Calculated properties

* In3PAsBi (space group Imm2, no. 44): PET-MAD-S 1.6 (machine-learned potential) lowest Γ-point phonon frequency excluding acoustic modes (imaginary reported as negative) 40.13 cm^-1, lattice thermal conductivity (κ_xx + κ_yy + κ_zz)/3 at 300 K 6.668 W/mK, average κ_L at 300 K (isotopically pure) 6.675 W/mK
* magnesium cadmium zinc oxide MgCd3Zn2O6 (space group P3m1, no. 156): HSE06 hybrid DFT calculated E_g^dir 1.401 eV, hole conductivity effective mass (directional harmonic mean) 0.870 m₀
* In4Al2AsSb5 (space group P3m1, no. 156), -2% biaxial strain in the (0001) plane: TM strain energy per atom 7.876 meV/atom, average in-plane stress (tensile positive) -2.059 GPa
* niobium nitride Nb3N (space group P-6m2, no. 187): r2SCAN+SOC volume per atom 14.9 Å³/atom
* BaNi3Cu2 intermetallic (space group P6/mmm, no. 191): rev-vdW-DF2 enthalpy of formation -0.02 eV atom⁻¹
* Cu2ZnSiO4 (space group C2/m): r2SCAN+D3(BJ) electron effective mass m* 0.54 m₀
* ZnAlAsS (space group R3m, no. 160): DFT (PBEsol) lowest Γ-point phonon frequency excluding acoustic modes (imaginary reported as negative) 68.51 cm^-1
* CuAlTe2 (space group R3m), +3% uniaxial strain along [1-100]: HSE06 hybrid DFT volume per atom 28.2 Å³/atom
* cadmium zinc selenide Cd3Zn4Se7 (space group R3m, no. 160): r2SCAN+rVV10 enthalpy of formation -0.76 eV atom⁻¹
* Ti2WC2Si (space group P6_3mc, no. 186): DFT (PBEsol) (remark: without LO-TO splitting) highest Γ-point phonon frequency 688 cm^-1
* Nb3VNi8 (space group Immm): PET-OMat-S (machine-learned potential) isotropic shear modulus μ (Hill approximation) 53.18 GPa, Young's modulus E in the Hill approximation 146.2 GPa, Γ-point frequency of the computational cell's topmost phonon branch 256.9 cm^-1, VRH Poisson's ratio 0.374, polycrystalline longitudinal elastic wave velocity v_l 5.556 km/s, transverse sound velocity v_t of the polycrystalline aggregate 2.491 km/s
* SnPbGe4S2Te4 (space group Cm, no. 8), +3% biaxial strain in the (001) plane, other dimensions held: HSE06 hybrid DFT calculated VBM–CBM gap 0.86 eV
* Ba2InPO6 (space group Fm-3m), +2.25% biaxial strain in the (001) plane: DFT (PBEsol) strain energy per atom 10.07 meV/atom, average in-plane stress (tensile positive) 5.612 GPa
* Ag2BiAsO6 (space group C2): r2SCAN+D4 calculated VBM–CBM gap 0.00 eV
* stannite Cu2CdSiTe4 (space group I-42m, no. 121), -1% uniaxial strain along [100]: PET-MAD-S 1.6 (machine-learned potential) strain energy per atom 0.309 meV/atom, σ (uniaxial, tension positive) -0.357 GPa
* Pb4SSe2Te (space group P2/m), +1.6% biaxial strain in the (001) plane, other dimensions held: PET-OMat-S (machine-learned potential) lowest Γ-point phonon frequency excluding acoustic modes (imaginary reported as negative) -61.72 cm^-1
* Na4Br3I (space group I-42m, no. 121): DFT (PBEsol) K_0 13 GPa
* Co3InAl2 intermetallic (space group P4/mmm, no. 123): WC density of states within about 0.2 eV of the Fermi energy 0.497 states/eV per atom
* Ag3TaSSe3 (space group R3m, no. 160): rev-vdW-DF2 (remark: without LO-TO splitting) highest Γ-point phonon frequency 368 cm^-1
* francium potassium chloride FrK3Cl4 (space group Cmmm, no. 65): HISS+SOC lowest Γ-point phonon frequency excluding acoustic modes (imaginary reported as negative) 42.35 cm^-1
* L12 AuAg3 (space group Pm-3m, no. 221): rSCAN volume per atom 17.3 Å³/atom
* tin cadmium zinc selenide SnCdZn6Se8 (space group P-42m, no. 111): PET-OMat-S (machine-learned potential) lowest Γ-point phonon frequency excluding acoustic modes (imaginary reported as negative) -29.50 cm^-1
* Ga4AlInAs2Sb4 (space group C2, no. 5): HSE06 hybrid DFT electron effective mass m* 0.05 m₀
* AgPbAlTe3 (space group Cm): r2SCAN meta-GGA calculated VBM–CBM gap 1.12 eV